Simulation summary

crystal; symmetry; method; average atomic basin volume of strontium from Bader analysis [Å³]; average atomic basin volume of magnesium from Bader analysis [Å³]; average atomic basin volume of rhodium from Bader analysis [Å³]; average atomic basin volume of germanium from Bader analysis [Å³]
Ge3MgRh4Sr2; P-4m2; r2SCAN meta-GGA; 17.5; 6.1; 23.2; 18.5